{"compound": "oxygen vacancy (V_O) in the vicinity of the β-Ga2O3(-201)/amorphous Al2O3 interface", "system": "layer: amorphous Al2O3, distance from interface 1: 3.7 Å, bonded atoms: 3 Al", "method": "HISS", "remark": "one site in one model; a metastable level in HSE06; the same calculation in HSE06 missed its lab check", "charge transition level (CTL) +1/0 with the β-Ga2O3 VBM set to zero [eV]": 4.94}